Calculated properties

1. Pb2ZrTiO6 (PZT 50/50) [Amm2], (001)-plane biaxial strain: -0.75%: GGA-PBE (remark: doubtful) direction-averaged hole mass mh (harmonic mean) 0.616 m₀
2. K2TaNbO6 [P4mm], -2% biaxial strain in the (001) plane: revPBE (remark: doubtful) direction-averaged hole mass mh (harmonic mean) 1.695 m₀
3. ordered Hg0.5Zn0.5S [P63mc]: DFT-LDA direction-averaged hole mass mh (harmonic mean) 0.194 m₀, modulus of rigidity (Hill average) 21.49 GPa, Hill-averaged Young's modulus 58.49 GPa, second-order elastic constant C11 95.33 GPa, second-order elastic constant C12 54.56 GPa
4. Zr5SiN8 [R-3m]: GGA-PBE (remark: doubtful) direction-averaged hole mass mh (harmonic mean) 0.608 m₀
5. cubic lanthanum aluminate [Pm-3m], (111)-plane biaxial strain: -1%: GGA-PBE (remark: doubtful) direction-averaged hole mass mh (harmonic mean) 0.852 m₀
6. Na6SbBi [P-6m2]: r²SCAN direction-averaged hole mass mh (harmonic mean) 0.217 m₀, modulus of rigidity (Hill average) 13.23 GPa, Hill-averaged Young's modulus 32.53 GPa, second-order elastic constant C11 43.93 GPa, second-order elastic constant C12 14.25 GPa
7. Zn3S2Se [Cm], uniaxially strained by -2.4% along [100], zero transverse strain: r²SCAN direction-averaged hole mass mh (harmonic mean) 0.426 m₀, energy difference ΔE with respect to the unstrained lattice 5.102 meV/atom, applied uniaxial stress (σ > 0 for tension) -3.172 GPa
8. Bi2FeAlO6 [Pmm2], +2% (001) biaxial strain, out-of-plane dimension fixed: rev-vdW-DF2 (remark: not the ground state; doubtful) direction-averaged hole mass mh (harmonic mean) 3.171 m₀
9. PbMgSeTe [R3m]: GGA-PBE direction-averaged hole mass mh (harmonic mean) 0.272 m₀
10. Ti3ZrO8 [P-4m2]: TPSS (remark: doubtful) direction-averaged hole mass mh (harmonic mean) 1.187 m₀
11. MgCd2SnO4 [Amm2], uniaxially strained by +2% along [010], zero transverse strain: optB86b-vdW direction-averaged hole mass mh (harmonic mean) 0.750 m₀
12. Pb2CdWO6 [Imm2]: LAK (remark: doubtful) direction-averaged hole mass mh (harmonic mean) 1.727 m₀
13. Sc5In2N7 [C2/m], -2.25% (001) biaxial strain, out-of-plane dimension fixed: GGA-PBEsol (remark: doubtful) direction-averaged hole mass mh (harmonic mean) 0.595 m₀
14. SnZnO2 [P4mm], P = 3 GPa: DFT-LDA direction-averaged hole mass mh (harmonic mean) 0.587 m₀
15. InGaSeTe, sheet, -1.2% biaxial strain in its plane: AM05 direction-averaged hole mass mh (harmonic mean) 0.206 m₀, energy difference ΔE with respect to the unstrained lattice 2.055 meV/atom, average in-plane stress σ2D (+ tensile, − compressive) -0.782 N/m
16. ScGaN2 [P3m1]: GGA-PBE direction-averaged hole mass mh (harmonic mean) 2.549 m₀
17. Ba5SnO6, two-dimensional (2D) nanosheet, lattice fixed to that of Pb5SnO6: r²SCAN (remark: doubtful: the gap is so narrow that the bands may be inverted) direction-averaged hole mass mh (harmonic mean) 2.744 m₀
18. O3-sodium cobalt oxide [R-3m]: GGA-PBE direction-averaged hole mass mh (harmonic mean) 4.346 m₀
19. InGa2AlO6 [R3], -1.5% biaxial strain in the (0001) plane: GGA-PBE (remark: doubtful) direction-averaged hole mass mh (harmonic mean) 1.462 m₀
20. ScAlTe3 [P3m1]: r²SCAN+SOC direction-averaged hole mass mh (harmonic mean) 0.593 m₀
21. ZnGeN2 (zinc germanium nitride) [R-3m], (10-10)-plane biaxial strain: +0.5%: r²SCAN (remark: doubtful) direction-averaged hole mass mh (harmonic mean) 0.621 m₀
22. CsCdBr3 [P63/mmc], -0.5% uniaxial strain along [0001]: r²SCAN (remark: doubtful) direction-averaged hole mass mh (harmonic mean) 0.968 m₀
23. NbOCl3 (niobium oxytrichloride) [P42/mnm]: r²SCAN+D3(BJ) direction-averaged hole mass mh (harmonic mean) 1.873 m₀
24. Li2PdBr4 (lithium tetrabromopalladate(II)) [P4/mmm]: r²SCAN direction-averaged hole mass mh (harmonic mean) 1.446 m₀